Simulation summary

gaseous TeO2(OH), name: hydroxodioxotellurium
functional: binary-encounter-Bethe (BEB) theory on Hartree-Fock orbitals with an ωB97M-V threshold
remark: not checked against measurements
total cross section for ionization by electron impact at 12 eV: 0.0651 Å²
total cross section for ionization by electron impact at 15 eV: 0.526 Å²
total cross section for ionization by electron impact at 20 eV: 1.95 Å²
total cross section for ionization by electron impact at 30 eV: 4.45 Å²
total cross section for ionization by electron impact at 50 eV: 6.86 Å²
total cross section for ionization by electron impact at 70 eV: 7.68 Å²

gaseous OsOF4, name: tetrafluorooxoosmium
functional: binary-encounter-Bethe (BEB) theory on Hartree-Fock orbitals with an ωB97M-V threshold
remark: not checked against measurements; its ionization threshold is unsure; Hartree-Fock's electronic state may differ from DFT's
total cross section for ionization by electron impact at 12 eV: 0.0224 Å²
total cross section for ionization by electron impact at 15 eV: 0.178 Å²
total cross section for ionization by electron impact at 20 eV: 0.716 Å²
total cross section for ionization by electron impact at 30 eV: 3.25 Å²
total cross section for ionization by electron impact at 50 eV: 6.27 Å²
total cross section for ionization by electron impact at 70 eV: 7.65 Å²

gaseous n-C3F7OCF=CF2, name: perfluoro(propyl vinyl ether)
functional: binary-encounter-Bethe (BEB) theory on Hartree-Fock orbitals with an ωB97M-V threshold
remark: not checked against measurements
total cross section for ionization by electron impact at 12 eV: 0.138 Å²
total cross section for ionization by electron impact at 15 eV: 0.395 Å²
total cross section for ionization by electron impact at 20 eV: 1.16 Å²
total cross section for ionization by electron impact at 30 eV: 5.54 Å²
total cross section for ionization by electron impact at 50 eV: 11.7 Å²
total cross section for ionization by electron impact at 70 eV: 14.7 Å²

gaseous SiH2Et2, name: diethylsilane
functional: binary-encounter-Bethe (BEB) theory on Hartree-Fock orbitals with an ωB97M-V threshold
remark: not checked against measurements
total cross section for ionization by electron impact at 12 eV: 0.275 Å²
total cross section for ionization by electron impact at 15 eV: 1.61 Å²
total cross section for ionization by electron impact at 20 eV: 5.07 Å²
total cross section for ionization by electron impact at 30 eV: 10.2 Å²
total cross section for ionization by electron impact at 50 eV: 14.2 Å²
total cross section for ionization by electron impact at 70 eV: 14.9 Å²

gaseous RuF3(OH), name: trifluoro(hydroxo)ruthenium
functional: binary-encounter-Bethe (BEB) theory on Hartree-Fock orbitals with an ωB97M-V threshold
remark: not checked against measurements; its ionization threshold is unsure; Hartree-Fock's electronic state may differ from DFT's; a ground state's spin is unsure
total cross section for ionization by electron impact at 12 eV: 0.00408 Å²
total cross section for ionization by electron impact at 15 eV: 0.0978 Å²
total cross section for ionization by electron impact at 20 eV: 0.897 Å²
total cross section for ionization by electron impact at 30 eV: 3.35 Å²
total cross section for ionization by electron impact at 50 eV: 6.12 Å²
total cross section for ionization by electron impact at 70 eV: 7.33 Å²

gaseous Si(NCO)4, name: tetrakis(isocyanato)silane
functional: binary-encounter-Bethe (BEB) theory on Hartree-Fock orbitals with an ωB97M-V threshold
remark: not checked against measurements
total cross section for ionization by electron impact at 12 eV: 0.140 Å²
total cross section for ionization by electron impact at 15 eV: 1.09 Å²
total cross section for ionization by electron impact at 20 eV: 3.49 Å²
total cross section for ionization by electron impact at 30 eV: 8.97 Å²
total cross section for ionization by electron impact at 50 eV: 14.7 Å²
total cross section for ionization by electron impact at 70 eV: 16.8 Å²

gaseous GeCl3(O2CH), name: trichloro(formato)germane
functional: binary-encounter-Bethe (BEB) theory on Hartree-Fock orbitals with an ωB97M-V threshold
remark: not checked against measurements
total cross section for ionization by electron impact at 12 eV: 0.133 Å²
total cross section for ionization by electron impact at 15 eV: 1.24 Å²
total cross section for ionization by electron impact at 20 eV: 4.53 Å²
total cross section for ionization by electron impact at 30 eV: 9.62 Å²
total cross section for ionization by electron impact at 50 eV: 14.2 Å²
total cross section for ionization by electron impact at 70 eV: 15.4 Å²

gaseous SOF, name: fluorooxosulfur
functional: binary-encounter-Bethe (BEB) theory on Hartree-Fock orbitals with an ωB97M-V threshold
remark: not checked against measurements
total cross section for ionization by electron impact at 12 eV: 0.109 Å²
total cross section for ionization by electron impact at 15 eV: 0.316 Å²
total cross section for ionization by electron impact at 20 eV: 0.967 Å²
total cross section for ionization by electron impact at 30 eV: 2.48 Å²
total cross section for ionization by electron impact at 50 eV: 4.07 Å²
total cross section for ionization by electron impact at 70 eV: 4.68 Å²

gaseous BF2Br, name: bromodifluoroborane
functional: binary-encounter-Bethe (BEB) theory on Hartree-Fock orbitals with an ωB97M-V threshold
remark: not checked against measurements
total cross section for ionization by electron impact at 12 eV: 0.0355 Å²
total cross section for ionization by electron impact at 15 eV: 0.653 Å²
total cross section for ionization by electron impact at 20 eV: 1.84 Å²
total cross section for ionization by electron impact at 30 eV: 3.94 Å²
total cross section for ionization by electron impact at 50 eV: 5.94 Å²
total cross section for ionization by electron impact at 70 eV: 6.56 Å²

gaseous CF3C≡CF, name: tetrafluoropropyne
functional: binary-encounter-Bethe (BEB) theory on Hartree-Fock orbitals with an ωB97M-V threshold
remark: not checked against measurements
total cross section for ionization by electron impact at 12 eV: 0.0170 Å²
total cross section for ionization by electron impact at 15 eV: 0.484 Å²
total cross section for ionization by electron impact at 20 eV: 1.29 Å²
total cross section for ionization by electron impact at 30 eV: 3.53 Å²
total cross section for ionization by electron impact at 50 eV: 6.32 Å²
total cross section for ionization by electron impact at 70 eV: 7.52 Å²

gaseous ZnCl(OH), name: chloro(hydroxo)zinc
functional: binary-encounter-Bethe (BEB) theory on Hartree-Fock orbitals with an ωB97M-V threshold
remark: not checked against measurements
total cross section for ionization by electron impact at 12 eV: 0.132 Å²
total cross section for ionization by electron impact at 15 eV: 0.982 Å²
total cross section for ionization by electron impact at 20 eV: 2.61 Å²
total cross section for ionization by electron impact at 30 eV: 4.87 Å²
total cross section for ionization by electron impact at 50 eV: 6.95 Å²
total cross section for ionization by electron impact at 70 eV: 7.55 Å²

gaseous CF3CH2OH, name: 2,2,2-trifluoroethanol
functional: binary-encounter-Bethe (BEB) theory on Hartree-Fock orbitals with an ωB97M-V threshold
remark: not checked against measurements
total cross section for ionization by electron impact at 12 eV: 0.0179 Å²
total cross section for ionization by electron impact at 15 eV: 0.214 Å²
total cross section for ionization by electron impact at 20 eV: 0.956 Å²
total cross section for ionization by electron impact at 30 eV: 3.33 Å²
total cross section for ionization by electron impact at 50 eV: 6.20 Å²
total cross section for ionization by electron impact at 70 eV: 7.44 Å²

gaseous SiF3(OSiMe3), name: trifluoro(trimethylsiloxy)silane
functional: binary-encounter-Bethe (BEB) theory on Hartree-Fock orbitals with an ωB97M-V threshold
remark: not checked against measurements
total cross section for ionization by electron impact at 12 eV: 0.249 Å²
total cross section for ionization by electron impact at 15 eV: 0.946 Å²
total cross section for ionization by electron impact at 20 eV: 3.84 Å²
total cross section for ionization by electron impact at 30 eV: 9.44 Å²
total cross section for ionization by electron impact at 50 eV: 14.8 Å²
total cross section for ionization by electron impact at 70 eV: 16.5 Å²

gaseous ScHCl2, name: dichlorohydridoscandium
functional: binary-encounter-Bethe (BEB) theory on Hartree-Fock orbitals with an ωB97M-V threshold
remark: not checked against measurements; Hartree-Fock's electronic state may differ from DFT's
total cross section for ionization by electron impact at 12 eV: 0.147 Å²
total cross section for ionization by electron impact at 15 eV: 1.46 Å²
total cross section for ionization by electron impact at 20 eV: 4.17 Å²
total cross section for ionization by electron impact at 30 eV: 7.34 Å²
total cross section for ionization by electron impact at 50 eV: 9.63 Å²
total cross section for ionization by electron impact at 70 eV: 10.0 Å²

gaseous GeMe3(CF3), name: trimethyl(trifluoromethyl)germane
functional: binary-encounter-Bethe (BEB) theory on Hartree-Fock orbitals with an ωB97M-V threshold
remark: not checked against measurements
total cross section for ionization by electron impact at 12 eV: 0.297 Å²
total cross section for ionization by electron impact at 15 eV: 1.19 Å²
total cross section for ionization by electron impact at 20 eV: 4.04 Å²
total cross section for ionization by electron impact at 30 eV: 9.15 Å²
total cross section for ionization by electron impact at 50 eV: 14.0 Å²
total cross section for ionization by electron impact at 70 eV: 15.4 Å²

gaseous SiFClBrI, name: bromochlorofluoroiodosilane
functional: binary-encounter-Bethe (BEB) theory on Hartree-Fock orbitals with an ωB97M-V threshold
remark: not checked against measurements
total cross section for ionization by electron impact at 12 eV: 0.504 Å²
total cross section for ionization by electron impact at 15 eV: 2.37 Å²
total cross section for ionization by electron impact at 20 eV: 5.88 Å²
total cross section for ionization by electron impact at 30 eV: 10.5 Å²
total cross section for ionization by electron impact at 50 eV: 13.9 Å²
total cross section for ionization by electron impact at 70 eV: 14.4 Å²